PBEsol predicts that neutral C at an interstitial site (C$_\text{i}$) in Ba$_{2}$PtCuSb$_{2}$ (P$\bar{6}$m2) (periodic cell with 24 atoms) has a N(E) within ~0.4 eV of E$_{F}$ of 0.354 states/eV per atom. r2SCAN predicts that an In substitutional on Sn (InSn) (site 1 of 2) in Ba$_{4}$Sn$_{3}$O$_{10}$ (I4/mmm) (site fraction 1/6) has a unit cell dimension a of 4.164 Å, a cell parameter along the c axis of 29.95 Å, a mean dopant-site bond length (CN = 6) of 2.140 Å and a volumetric strain based on volume per atom of 1.429 %. MS-B86bl predicts that a (10$\bar{1}$0)-oriented surface of ZrRuAl (P$\bar{6}$2m) (21.0 Å thick) has a vacuum work function of 3.8 eV. PBEsol gives the (100) surface of Sr2ScO3F (P4/nmm) (4.0 Å film) a computed minimum direct band gap of 3.421 eV. vdW-DF3-opt1 gives a (101)-oriented surface of MgZr (P4/nmm) (8.7 Å thick) a vacuum work function of 3.7 eV. PBEsol predicts that K$_{5}$AuCl$_{4}$ (C2/m) has a lowest zone-center optical phonon frequency (negative if imaginary) of 39.51 cm^-1. MACE-MPA-0+D3(BJ) (machine-learned potential) gives Ca$_{2}$LaInSe$_{4}$ (P2/m) an enthalpy of formation of -1.7 eV/atom. r2SCAN gives Mo substituting for Mn in MnPt4PdAs (P4/mmm) (1 in 4) an energy of substitution of 1.2 eV. MACE-MPA-0 (machine-learned potential) predicts that a Ni substitutional on In (NiIn) (6-fold site) in In$_{3}$S$_{4}$ (I4$_{1}$/amd) (site fraction 1/12) (remark: doubtful) has an energy of substitution of -0.1 eV. HSEsol+SOC predicts that a (100)-oriented surface of Cu$_{2}$HgSiS$_{4}$ (I$\bar{4}$2m) (8.1 Å thick) has a computed VBM–CBM gap of 0.0 eV. PBEsol+SOC gives a Ta substitutional on Zn (TaZn) in ilmenite-type zinc metasilicate (site fraction 1/8) a total spin magnetic moment of the cell of 2.904 μB, a largest local spin magnetic moment μ$_{spin}$ of 1.579 μB and a maximum magnitude of the site-projected orbital moment of 0.178 μB. HSE06 gives LaAg$_{2}$Al$_{2}$ (Fmmm) a N(E) within ~0.4 eV of E$_{F}$ of 0.469 states/eV per atom.